DFT results

At the PBEsol on r2SCAN+rVV10 geometries level, a perovskite (SrHfO₃)_8 cell with Gd occupying 2 of the Sr positions and 1 more left vacant (configuration: lowest-energy found, stress: none, space group: Pm, axes: pseudocubic (a ≤ b ≤ c)) (remark: not checked against measurements) shows a mean Born effective charge Z*aa of Hf of 5.47 e, an avg. Hf Born effective charge (BEC, bb component) of 5.62 e, a mean Born effective charge Z*cc of Hf of 5.70 e, a mean Born effective charge Z*aa of O of -2.66 e, an avg. O Born effective charge (BEC, bb component) of -2.69 e and a mean Born effective charge Z*cc of O of -2.74 e.
According to r2SCAN + Landauer transport, the bcc-Mo Σ11[11̄0](113) STGB with S impurities (interstitial solute, N/A = 3.04 nm⁻²) (remark: this method missed its lab check on pure metals' clean boundaries; the solute changed the boundary's structure; may not be converged) has an added area-specific resistance vs. the undoped boundary of 0.321 fΩ m², an area-normalized resistance of 1.18 fΩ m², an electron reflection coefficient R (mean) of 59.0 % and a Landauer G/A of 0.5004 ×10¹⁵ S/m².
At the r2SCAN with HSE06 band edges level, Nb on Zn's site in zinc-blende ZnSe [F-43m] (in the growth that favours it most, with chemical potentials relative to the elements of -0.35 eV for Nb and -0.17 eV for Zn) (remark: not checked against measurements) shows a formation energy (charge +2, Fermi level at VBM) of -0.03 eV, a formation energy (charge +1, Fermi level at VBM) of 0.46 eV, a formation energy (charge 0, Fermi level at VBM) of 2.68 eV and a defect formation energy E^f for a mid-gap Fermi level of 1.67 eV.
At the BEEF-vdW on rev-vdW-DF2 geometries level, an ordered monolayer of the carboxylic acid C12H25NO2 (R-COOH → RCOO* + ½ H2, R = 11-aminoundecyl) on pristine Ni(111) (4.81 molecules/nm², 1 per cell) (remark: not checked against measurements) shows a SAM formation energy per molecule vs the unfunctionalized surface and gas-phase precursor (negative if exothermic) of -1.40 eV and a substrate work function before coating of 5.28 eV.
According to hybrid DFT (HSE06), a pair made of scandium on the silicon site and a carbon vacancy in 4H-silicon carbide [P6₃mc] (4H polytype, charge 0, spin 1/2, on the hexagonal site of C and the quasi-cubic site of Si, about Cs symmetry, nucleus: Sc with 4 C at 2.13 to 2.91 Å, part of the defect, 2.84 Å from the atom with the most spin) (remark: transition-metal guests' couplings missed their lab check) has a smallest-magnitude principal value of the ⁴⁵Sc hyperfine tensor of 0.65 MHz, an eigenvalue of the hyperfine matrix A(⁴⁵Sc) with the middle absolute value of -11.9 MHz, an eigenvalue of the hyperfine matrix A(⁴⁵Sc) with the largest absolute value of 33.9 MHz and a core-polarisation contribution to A_iso(⁴⁵Sc) of -15.8 MHz.
At the DFT (r2SCAN) level, Mo in place of an interfacial Ni atom in the NiAl(110)/Ru(0001) coincidence cell (area per solute 0.93 nm², surface cell ratio 8:15, relative rotation 30°, residual Ru strain -0.2% / -2.2%) (remark: this method missed its lab check; an idealized interface, with no sites tried inside the Ru; the conductor would break within itself first) shows a Rice-Wang strengthening energy per solute atom (positive = strengthening, negative = embrittling), solute remaining on the Ru surface of 1.07 eV and a change in work of separation per unit area (solute on the Ru fracture surface) of 0.18 J/m².
According to r2SCAN+rVV10//rev-vdW-DF2, CC(O)O/Rh(100) (remark: the same calculation in rev-vdW-DF2 missed its lab check) has a ΔEf (vs. CH₄(g), H₂O(g), H₂(g)) of 3.39 eV.
At the r2SCAN ΔSCF on r2SCAN+rVV10 geometries level, a surface F atom (bonded to Si, and to Al of the adsorbate; 0.1 Å above the adsorbate-free surface's top heavy atom) beside reacted AlEt3 (split into C4H10AlF (with F from the slab, on F) and C2H5 (on Si)) on β-Si₃N₄ (0001) surface holding 6.0 F atoms and 6.0 NH species per nm² (surface concentration Γ = 0.67 nm⁻²) (remark: its lab check passed, but had no case like this; other products may be lower) shows a binding energy Eb of the fluorine 1s level with respect to the vacuum level of the surface without adsorbates (calibrated to one measured line) of 692.86 eV.
According to hybrid DFT (HSE06), phosphorus on the oxygen site in monoclinic gallia (O site with 4 Ga ligands, mean bond length 2.01 Å, net spin moment 0 μB when the charge is +5 and 1 μB when it is +4) (remark: it has rearranged away from the named sites; the same atoms are lower as another defect; one charge is never the lowest (negative U); an unsure charge correction; the host also self-traps holes; such barriers missed their lab check, and real ones can be far lower) has a classical hole-capture energy barrier from the crossing of the configuration-coordinate curves, initial charge +4 of 0.07 eV.
According to HSE06//r2SCAN+rVV10, AlN(0001), with three F for every four top Al atoms, after adsorbing 2.0 HF per nm² (1.00 nm² cell) (remark: a rebuilt layer, which a real surface needn't reach; the polar slab has an unscreened field) has a VBM of the upper half of the slab vs. vacuum of -9.11 eV and a LUMO level of the upper half of the slab relative to vacuum of -3.32 eV.
At the r2SCAN ΔSCF on r2SCAN+rVV10 geometries level, a C atom (bonded to 3 H and N) of intact adsorbed MeNH2 on Ru(0001), with a full layer of H in fcc hollows (coverage 0.99 per nm²) (remark: its lab check passed, but had no case like this) shows a C 1s binding energy (referenced to the Fermi level, calibrated to one measured line) of 285.91 eV.
According to r2SCAN ΔSCF on r2SCAN+rVV10 geometries, an O atom (in NO; bonded to N) of reacted NO (inserted into a surface Si-Si bond) on Si(100)-(2×1):H with H–Si–Si–H dimers (surface concentration Γ = 0.85 nm⁻²) (remark: its lab check passed, but had no case like this; other products may be lower; less sure, as electrons probably drifted into a level that the hole pulls down; about the mean of a spin-split line) has a binding energy Eb of the oxygen 1s level with respect to the vacuum level of the surface without adsorbates (calibrated to one measured line) of 534.87 eV.
According to HSE06 on r2SCAN geometries, a Zn atom (bonded to 4 O at 1.94 to 2.11 Å) in amorphous gallium-zinc oxide (1:1 Ga:Zn) (non-defective cell, melt-quench realization 6) (remark: such values missed their lab check; a learned potential made the glass; the sign means little, as η is near 1) has a ⁶⁷Zn C_Q of -21.7 MHz.
According to r2SCAN+rVV10, the reaction AsH2C(CH3)3(g) → AsHC(CH3)3* + H* (dissociative adsorption; AsHC(CH3)3 goes to the Al atom and H to the Sb atom) at two bonded surface atoms (bare Al and bare Sb) on clean (110) surface of AlSb (periodic surface cell, 1.61 nm²) has a formed As-Al bond length in the final state (FS) of 2.45 Å and a formed H-Sb bond length in the final state (FS) of 1.70 Å.
According to DFT (r2SCAN), a pair made of yttrium on the lanthanum site and yttrium on the lanthanum site in hexagonal lanthanum(III) oxide (ground-state structure at each charge state q) (remark: the supercell may bias an open shell's anisotropy; not checked against measurements) has a ∂E^f/∂ε_biax, (001) plane, tensile ε > 0, q = -1, EF = VBM of 46 meV/%, a strain derivative of the defect formation energy for uniaxial stress along [100] (tensile strain positive), charge state -1, EF at the VBM, minimum over defect orientations of 4 meV/% and a maximum strain derivative of the defect formation energy over orientations, uniaxial tension along [100], charge state -1, Fermi level at the VBM of 15 meV/%.
According to RPBE//r2SCAN+rVV10, the reaction O-H* + Cu(hfac)2 → O-Cu(hfac)* + Hhfac (first ligand exchange) on α-cristobalite SiO₂(101) with 4.9 Q3 silanols (single Si-OH) per nm² (periodic surface cell, 1.63 nm²) (remark: r2SCAN+rVV10 missed its lab check on barriers; crowded by its periodic images; the saddle may be that of another motion) has a ΔE‡ (from the adsorbed state) of 1.09 eV, a TS energy vs. separated reactants of 1.63 eV and a reverse barrier from an intermediate of 0.24 eV.
According to rev-vdW-DF2, Sn in place of one Si atom in the top plane of the Si-terminated C49-TiSi2(021) surface (axes a < c < b) (remark: this method missed its lab check on pure metals; the real surface would probably be partly covered by its own adatoms) has a substitution energy referenced to solid α-Sn and solid Si of -0.30 eV and an E_seg (vs. equivalent site 5.4 Å deep, negative when this site is preferred) of -1.79 eV.
At the DFT (r2SCAN) level, a Si dangling bond (backed by two O and one Si) near the interface of SiO2 on Si0.75Ge0.25(110) strained to Si (1.4 Å into the amorphous SiO2 from interface 1, total charge 0, reaction: Si-H + HCl → Si-Cl + H2) (remark: one path at one site in one model; not checked against measurements) shows a ΔE‡ (forward) of 1.27 eV.
At the hybrid DFT (HSE06) level, interstitial Cl in Zn4SeS3 [P-43m] (an ordered alloy) (remark: a lower state may be missing; the guest may have taken a host atom's site; a further charge may be stable; this method missed its lab check) shows a q_max (stable charge states) of 1 e.
At the r2SCAN molecular dynamics level, the recoil ejection of InF from the surface of a-InGaZnO₄, initially bare, after adding HF at 7.7 nm⁻² (outward normal recoil of the whole InF group, 3 In-O and 2 In-F bonds to the surface, In 1.80 Å below the highest atom, 1.16 nm² cell at 0 K) (remark: not checked against measurements; a learned potential made the glass) shows an estimated asymptotic outward kinetic energy of InF₂(OH) for an initial recoil energy of 9.772 eV of 1.40 eV and an estimated asymptotic outward kinetic energy of InF₂(OH) for an initial recoil energy of 13.43 eV of 4.14 eV.
At the rev-vdW-DF2 level, CH₃C(CH)OH(ads) on RuAl(110) with Al/Ru termination (remark: this method missed its lab check) shows a ΔEf (vs. CH₄(g), H₂O(g), H₂(g)) of 2.18 eV.
According to PBEsol ΔSCF on r2SCAN+rVV10 geometries, an O atom (in HOZn; bonded to H and Zn; accepting an H bond from O) of the adsorbed product of the step O-ZnEt* + H2O → O-Zn(OH)* + C2H6 (earlier: ZnEt2 binds at O-H and loses Et as C2H6) on hydroxyl-terminated bixbyite In₂O₃(111) with 3.4 bridging OH groups per square nanometer (surface concentration Γ = 0.56 nm⁻²) (remark: its lab check passed, but had no case like this; the product may have lower forms) has a binding energy Eb of the oxygen 1s level with respect to the vacuum level of the surface without adsorbates (calibrated to one measured line) of 536.26 eV and an O 1s core-level shift with respect to the substrate line of 2.20 eV.
According to r2SCAN on HSE06 geometries, nickel on the titanium site in rutile (titania) (charge -2, spin 1, about D2h symmetry, nucleus: O with 3 Ti at 1.94 to 1.97 Å, 4.53 Å from the atom with the most spin, mean of 2 alike) (remark: in a test radical the isotropic part was over 25% off the all-electron value) has an isotropic hyperfine interaction with the oxygen-17 nucleus of -0.51 MHz and an anisotropic part b of the ¹⁷O hyperfine interaction (A∥ = a_iso + 2b) of -0.30 MHz.
According to RPBE + defect scattering theory, a pair made of an interstitial oxygen atom and a niobium vacancy in niobium disilicide [P6₂22] (remark: not checked against measurements; another form has nearly the same energy) has an orientationally averaged specific residual resistivity (dilute limit) of 70.1 μΩ cm per at.%.